First-principles data

Compound & Symmetry & System & Theory & Remark & Result & lab value \\
\hline
Ta2Rh2In & I4/mmm & (001) surface, 8.4 Å film & TM & doubtful: it includes the strain energy of another functional's geometry & surface energy 4.1 J/m² & - \\
MgRuO$_4$ & P2/c, no. 13 & - & BEEF-vdW & - & calculated band gap 0.0 eV & - \\
CsRb2Au3As2 & C2/m & - & AM05 & - & volume 31 Å³ per atom & - \\
PbSn$_5$Se$_6$(010) surface & C2/m, no. 12 & 6.3-Å-thick slab & BEEF-vdW & - & work function 4.5 eV & - \\
L12-ordered CrPt$_3$ & - & - & LDA & - & density of states within about 0.4 eV of the Fermi level 1.141 states/eV per atom; spin polarisation near the Fermi level 59.11 %; largest spin moment on one atom 2.588 μB & ordered moment 2.22 μB (for Cr, 300 K, ordered alloy) \\
ordered Sn$_{0.5}$Ge$_{0.25}$Si$_{0.25}$ & P$\bar{6}$m2, no. 187 & Sb$_{\mathrm{Si}}$ center, 1 out of 8 & WC & doubtful: it includes the strain energy of another functional's geometry & substitution energy 0.3 eV & - \\
AgInSe$_2$ (AISe) & R$\bar{3}$m, no. 166 & Bi$_{\mathrm{Se}}$ center, 1 out of 26 & v2-sregTM & - & density of states within about 0.4 eV of the Fermi level 0.283 states/eV per atom & - \\
AlB2-type ZrB2 & P6/mmm & Gd substituting for Zr, 1 in 8 & HSE & - & substitution energy 2.1 eV & - \\
RhCoAl2 & Fm-3m & (110) surface, 12.3 Å film & HSE & - & work function 4.8 eV & - \\
RhPt$_2$B(100) surface & Pmmn, no. 59 & 5.6-Å-thick slab & r²SCAN+SOC & doubtful: the cells may differ in a second way, such as a distortion that only some of them made, so their differences needn't come from the stated change & density of states within about 0.2 eV of the Fermi level 0.775 states/eV per atom & - \\
Hf3Zn3N & Fd-3m & La substituting for Hf, 1 in 12 & HSE & - & substitution energy 1.6 eV & - \\
Pt$_3$Ge$_2$ & Cmcm, no. 63 & Sn$_{\mathrm{Ge}}$ center (7-fold site), 1 out of 12 & HSE & doubtful: it includes the strain energy of another functional's geometry & substitution energy 0.2 eV & - \\
InGa6Sb7 & P1 & - & HSE & doubtful: the cell isn't fully relaxed & calculated widest gap near the Fermi level 0.868 eV; calculated gap between filled and empty levels 0.868 eV & - \\
Np$_2$Ni$_2$In & P4/mbm, no. 127 & - & GGA-PBEsol & not the ground state & lattice constant a 7.016 Å; lattice constant c 3.734 Å & - \\
AgTeI(100) surface & C2/m, no. 12 & 10.9-Å-thick slab & TM & doubtful: it includes the strain energy of another functional's geometry & surface energy 0.2 J/m² & - \\
ordered SnS$_{1.5}$Se$_{0.5}$ & Cm, no. 8 & 2D form, 2 monolayers & r²SCAN & doubtful & mean electron mass 0.38 electron masses & - \\